Calculated properties

1. the a fault with a vector of about [0.65 -0.65 0.5], which began as the antiphase boundary on (1 1 0) with displacement vector 1/2[1 -1 1] in CsCl-type OsAl: r²SCAN (remark: not checked against measurements; it slid to another displacement vector as it relaxed) E<sub>APB</sub> 0.316 J m-2
2. Al-rich 1/2[1 -1 1](1 0 0) APB in CsCl-type RhAl: r²SCAN (remark: not checked against measurements) APB formation energy per unit area, elemental Al as the reservoir 0.312 J m-2